Computed values

We ran DFT (r2SCAN) on BNb2S MAX phase and found that its modulus of rigidity (G) is 126 GPa and its Young's modulus (Y) is 309 GPa.
We ran r2SCAN+rVV10 with HSE06 band edges on the hexagonal Nd(0001)/hexagonal AlN(10-10) contact (remark: this method failed a lab check: a barrier's change between two metals on one substrate; 4f levels left out) and found that its Schottky barrier to the conduction band is 2.41 eV and its Schottky barrier to the valence band is 3.24 eV.